Calculated properties

| formula | system | functional | remark | result |
|---|---|---|---|---|
| gaseous BH2(CF3) | name: (trifluoromethyl)borane | G0W0@ωB97X-D3(BJ)//ωB97X-D3(BJ) | - | binding energy of occupied level 1 (counted from the highest, with levels of like energy grouped) 13.3 eV; binding energy of occupied level 2 (counted from the highest, with levels of like energy grouped) 14.2 eV; binding energy of occupied level 3 (counted from the highest, with levels of like energy grouped) 15.3 eV; binding energy of occupied level 4 (counted from the highest, with levels of like energy grouped) 15.9 eV; binding energy of occupied level 5 (counted from the highest, with levels of like energy grouped) 16.9 eV; binding energy of occupied level 6 (counted from the highest, with levels of like energy grouped) 17.3 eV |
| dissociation of adsorbed Si2Cl6 into 2 SiCl3* on the Si-terminated (111) surface of C54-TiSi2 precovered with 3.7 CH3CH(CH3)O nm⁻² | simulation cell of 1.36 nm² in the surface plane | rev-vdW-DF2 | this method missed its lab check on clean surfaces' barriers; the surface itself rearranges; the barrier may be too high, as the path starts above the reactants' lowest state; the layer rearranges into a higher form than its reference, and a lower one may exist; only an estimate, as no saddle converged | activation barrier from the adsorbed reactant 1.87 eV |